Simulation summary

Crystal	Space group	Method	Magnetic moment [Bohr magnetons per atom]
CuNi2Sn	Fm-3m, cubic	r2SCAN	0.00